Calculations on F6Li2W (space group P312) with MS-B86bl (remark: doubtful: it relaxed to a cell whose proportions differ from the given one's by over 8%) yield a theoretical band gap of 0.00 eV.
Calculations on ZrSnSe2Te2 (space group P2/m) with LAK yield a theoretical band gap of 0.00 eV.
With PBEsol, we obtain for Ba3V2O3S4 (space group P63) a theoretical band gap of 0.00 eV.
Calculations on In3Rh (space group P42/mnm) (at 6 gigapascals) with PBEsol yield a theoretical band gap of 0.00 eV.